DFT results

compound & system & functional & remark & result \\
\hline
reaction Ni(EtCp)* → Ni* + (EtCp)* on Ni(111) & - & harmonic transition-state theory on RPBE//rev-vdW-DF2 & the saddle has no imaginary mode on a rigid slab; DFT didn't follow the whole path & 200 °C forward rate constant, log10(k/s⁻¹) -1.8; 300 °C forward rate constant, log10(k/s⁻¹) 0.6; 400 °C forward rate constant, log10(k/s⁻¹) 2.4; log10 kb (s⁻¹ per site, unit coverages) at 300 °C 8.0 \\
the reaction SiH2F* → SiH2* + F* on Si-terminated NbSi2(10-12) & - & harmonic transition-state theory on r2SCAN+rVV10//rev-vdW-DF2 & the same calculation in rev-vdW-DF2 missed its lab check on barriers; the surface itself rearranges & 200 °C forward rate constant, log10(k/s⁻¹) 8.2; 300 °C forward rate constant, log10(k/s⁻¹) 8.9; 400 °C forward rate constant, log10(k/s⁻¹) 9.4; log10 kb (s⁻¹ per site, unit coverages) at 300 °C 7.5 \\
cleavage of fluorine from surface-bound SiCl3F, with SiCl3 and F both staying adsorbed, on Mo3Si(110) terminated by silicon & - & harmonic transition-state theory on r2SCAN+rVV10//rev-vdW-DF2 & the same calculation in rev-vdW-DF2 missed its lab check on barriers; DFT didn't follow the whole path & 200 °C forward rate constant, log10(k/s⁻¹) 7.1; 300 °C forward rate constant, log10(k/s⁻¹) 8.0; 400 °C forward rate constant, log10(k/s⁻¹) 8.6; log10 kb (s⁻¹ per site, unit coverages) at 300 °C 2.1; log10 of the reaction probability per gas-surface collision at 300 °C -4.6 \\
reaction Ir(acac)3* → Ir(CH3C(O)CHC(CH2)O)(acac)2* + H* on Al/Ir-terminated IrAl(110) & acac: acetylacetonate & harmonic transition-state theory on RPBE//rev-vdW-DF2 & the reactant is unbound in this method, so this means little & 200 °C forward rate constant, log10(k/s⁻¹) 9.6; 300 °C forward rate constant, log10(k/s⁻¹) 9.9; 400 °C forward rate constant, log10(k/s⁻¹) 10.0 \\
CH3NC* dissociation to CH2NC* + H* on the RhAl(110) surface exposing both Al and Rh & - & harmonic transition-state theory on optB88-vdW//rev-vdW-DF2 & the same calculation in rev-vdW-DF2 missed its lab check on barriers; the barrier may be too low, as DFT didn't follow the whole path & 200 °C forward rate constant, log10(k/s⁻¹) -1.4; 300 °C forward rate constant, log10(k/s⁻¹) 0.9; 400 °C forward rate constant, log10(k/s⁻¹) 2.6; log10 kb (s⁻¹ per site, unit coverages) at 300 °C 7.6 \\
*SiClN(C(CH3)(NCH3))(CH3) → *Me-amd + *SiCl on CoSi(100) (Co/Si-term.) & Me-amd: N,N'-dimethylacetamidinate & harmonic transition-state theory on RPBE//rev-vdW-DF2 & - & 200 °C forward rate constant, log10(k/s⁻¹) 12.6; 300 °C forward rate constant, log10(k/s⁻¹) 12.6; 400 °C forward rate constant, log10(k/s⁻¹) 12.6; log10 kb (s⁻¹ per site, unit coverages) at 300 °C 8.0 \\
the reaction Ni(iPr-dad)2* → Ni(iPr-dad)* + iPr-dad* on Si-terminated NiSi2(111) & iPr-dad: 1,4-diisopropyl-1,4-diazabutadiene & harmonic transition-state theory on rev-vdW-DF2 & this method missed its lab check on barriers; the path may rise further; only an estimate, as no saddle converged & 200 °C forward rate constant, log10(k/s⁻¹) 5.2; 300 °C forward rate constant, log10(k/s⁻¹) 6.5; 400 °C forward rate constant, log10(k/s⁻¹) 7.4; log10 kb (s⁻¹ per site, unit coverages) at 300 °C -20.5; log10 of the reaction probability per gas-surface collision at 300 °C -1.6 \\
surface reaction MoOCl4(ad) → MoOCl3(ad) + Cl(ad) on the Si termination of tetragonal MoSi2(112) in the presence of preadsorbed Si (16.9 atoms per nm²) & 1.24 nm² cell & harmonic transition-state theory on RPBE//rev-vdW-DF2 & the surface itself rearranges; the layer rearranges into a lower form than its reference; the layer has a lower arrangement that the search missed; the saddle has no imaginary mode on a rigid slab; counts from the reactant's rearranged layer; the saddle is mainly another motion than the bond's breaking; may be too fast, as any rise to the separated fragments isn't counted & 200 °C forward rate constant, log10(k/s⁻¹) 11.1; 300 °C forward rate constant, log10(k/s⁻¹) 11.4; 400 °C forward rate constant, log10(k/s⁻¹) 11.6 \\
reaction Co(tmeda)Cl* → Co(tmeda)* + Cl* on Si-terminated CoSi2(111) & tmeda: tetramethylethylenediamine & harmonic transition-state theory on r2SCAN+rVV10//rev-vdW-DF2 & the same calculation in rev-vdW-DF2 missed its lab check on barriers; no saddle was found on the path & 200 °C forward rate constant, log10(k/s⁻¹) 12.1; 300 °C forward rate constant, log10(k/s⁻¹) 12.4; 400 °C forward rate constant, log10(k/s⁻¹) 12.6; log10 kb (s⁻¹ per site, unit coverages) at 300 °C 8.7 \\
the reaction Ir(cod)* → Ir(cyclo[CCH2CH2CHCHCH2CH2CH])* + H* on Ir(211) & cod: 1,5-cyclooctadiene & harmonic transition-state theory on optB88-vdW//rev-vdW-DF2 & the same calculation in rev-vdW-DF2 missed its lab check on barriers & 200 °C forward rate constant, log10(k/s⁻¹) 10.8; 300 °C forward rate constant, log10(k/s⁻¹) 11.1; 400 °C forward rate constant, log10(k/s⁻¹) 11.3; log10 kb (s⁻¹ per site, unit coverages) at 300 °C 6.0 \\
cyclo[C(CHCH2)CHCHCHCHCH]_ad + O_ad → cyclo[C(CHCH)CHCHCHCHCH]_ad + OH_ad on the (111) surface of Mo & - & harmonic transition-state theory on r2SCAN+rVV10//rev-vdW-DF2 & the same calculation in rev-vdW-DF2 missed its lab check on barriers & log10 of the forward reaction rate per site in s⁻¹ at unit coverages and 200 °C 2.9; log10 of the forward reaction rate per site in s⁻¹ at unit coverages and 300 °C 4.7; log10 of the forward reaction rate per site in s⁻¹ at unit coverages and 400 °C 5.9; log10 kb (s⁻¹ per site, unit coverages) at 300 °C 9.4 \\
surface step TiF2* + H* → TiF* + HF* on the Si/Ti-terminated (0001) face of Ti5Si3 & - & harmonic transition-state theory on rev-vdW-DF2 & this method missed its lab check on barriers; the program warned about an electronic state & log10 of the forward reaction rate per site in s⁻¹ at unit coverages and 200 °C -19.4; log10 of the forward reaction rate per site in s⁻¹ at unit coverages and 300 °C -13.6; log10 of the forward reaction rate per site in s⁻¹ at unit coverages and 400 °C -9.5; log10 kb (s⁻¹ per site, unit coverages) at 300 °C 12.8 \\